DFT results

W4SSe7 [No. 156], biaxial ε_∥ = +2%, (0001) plane by PBE+D3(BJ) → unit cell dimension a 3.325 Å, c-axis length 25.20 Å, mass density 9.085 g/cm³, average nearest-neighbor distance 2.526 Å, minimum first-shell distance around S 2.438 Å, maximum first-shell bond length around sulfur 2.438 Å
PtPbAs2 [No. 160], pressurized to 4 GPa by PBEsol → unit cell dimension a 3.987 Å, mass density 9.263 g/cm³, average nearest-neighbor distance 2.461 Å, average of the 4 shortest interatomic distances from the Pt site 2.391 Å
SrBVO5 [No. 152] by PBE+U → unit cell dimension a 7.254 Å, c-axis length 7.028 Å
AuNa3O [No. 221] by PBEsol → unit cell dimension a 4.545 Å, mass density 4.987 g/cm³, average nearest-neighbor distance 2.461 Å